First-principles data

Measurements on Nb0.5Mo0.5 (alloy, bcc, Im-3m) find a Debye temperature of 380 K (calorimetric). At the PBEsol level, NbMo (space group P21/m) shows a Poisson's ratio (Voigt–Reuss–Hill average) of 0.340, a longitudinal wave velocity of the polycrystalline aggregate of 5.948 km/s, an isotropic aggregate V_S of 2.930 km/s and a Θ_D (elastic) of 386.3 K.

In experiments on AlAs (F-43m), the Poisson's ratio is 0.3 (zincblende), the microindentation hardness is 5 GPa (sphalerite, 50 g load), the longitudinal speed of sound is 5.7 km/s (approximate, derived from GaAs/AlAs superlattice line frequencies with elastic model, along growth axis, Raman folded acoustic phonons) and the Debye temperature is 417 K (sphalerite). According to PBEsol, zinc-blende aluminum arsenide has a Poisson's ratio (Voigt–Reuss–Hill average) of 0.267, an empirically predicted hardness H_V of 6.013 GPa, a longitudinal wave velocity of the polycrystalline aggregate of 5.811 km/s, an isotropic aggregate V_S of 3.278 km/s and a Θ_D (elastic) of 382.7 K.

As measured, CsCl (CsCl structure, Pm-3m) has a longitudinal speed of sound of 2.839 km/s (polycrystal, derived from elastic constants and density, VRH average) and a Debye temperature of 159 K (298 K, from elastic constants). As measured, CsCl (CsCl type, Pm-3m) has a transverse speed of sound of 1.576 km/s (293 K, Hill average from single-crystal constants, ultrasonic pulse). As measured, CsCl (Pm-3m) has a Poisson's ratio of 0.266 (298 K, adiabatic, Hill average of single-crystal elastic constants, ultrasonic). According to PBE, beta-cesium chloride has a Poisson's ratio (Voigt–Reuss–Hill average) of 0.286, a longitudinal wave velocity of the polycrystalline aggregate of 2.550 km/s, an isotropic aggregate V_S of 1.396 km/s and a Θ_D (elastic) of 130.9 K.

As measured, ZnO (P63mc) has a longitudinal speed of sound of 6.33 km/s. As measured, ZnO (wurtzite, P63mc) has a Poisson's ratio of 0.35 (single crystal, average computed from measured stiffnesses), a transverse speed of sound of 2945 m/s and a Debye temperature of 416 K (extrapolated to 0 K). According to PBE, B1 zinc oxide has a Poisson's ratio (Voigt–Reuss–Hill average) of 0.342, a longitudinal wave velocity of the polycrystalline aggregate of 6.067 km/s, an isotropic aggregate V_S of 2.973 km/s and a Θ_D (elastic) of 458.3 K.

At the PET-OMAD-S (machine-learned potential) level, yttrium phosphide (space group #225) shows a Poisson's ratio (Voigt–Reuss–Hill average) of 0.245, a longitudinal wave velocity of the polycrystalline aggregate of 6.125 km/s, an isotropic aggregate V_S of 3.561 km/s and a Θ_D (elastic) of 419.9 K.

According to PET-OMAD-S (machine-learned potential), fluorite-type barium chloride has a Poisson's ratio (Voigt–Reuss–Hill average) of 0.374, a longitudinal wave velocity of the polycrystalline aggregate of 3.457 km/s, an isotropic aggregate V_S of 1.551 km/s and a Θ_D (elastic) of 164.6 K.

Experiment gives unstrained CdTe (F-43m) a Poisson's ratio of 0.4. Experiment gives unstrained CdTe (cubic, F-43m) a Debye temperature of 160 K. Experiment gives unstrained CdTe (zincblende, F-43m) a longitudinal speed of sound of 3.4 km/s (300 K) and a transverse speed of sound of 1.7 km/s (300 K). At the PBEsol level, zinc-blende cadmium telluride (biaxially strained by -1.2% in the (001) plane) shows a Poisson's ratio (Voigt–Reuss–Hill average) of 0.354, a longitudinal wave velocity of the polycrystalline aggregate of 3.235 km/s, an isotropic aggregate V_S of 1.537 km/s and a Θ_D (elastic) of 159.0 K.

Measurements on KCl (Fm-3m) find a Poisson's ratio of 0.28 (298 K, adiabatic, Hill average of single-crystal elastic constants, ultrasonic), a longitudinal speed of sound of 3.946 km/s (rock salt, 298 K, Hill average from single-crystal elastic constants, ultrasonic pulse), a transverse speed of sound of 2.183 km/s (rock salt, single crystal, 297 K, Hill average of single-crystal elastic constants, resonance) and a Debye temperature of 235 K (limit as T approaches 0 K). At the PBEsol level, rock-salt potassium chloride (space group #225) shows a Poisson's ratio (Voigt–Reuss–Hill average) of 0.272, a longitudinal wave velocity of the polycrystalline aggregate of 3.973 km/s, an isotropic aggregate V_S of 2.224 km/s and a Θ_D (elastic) of 235.8 K.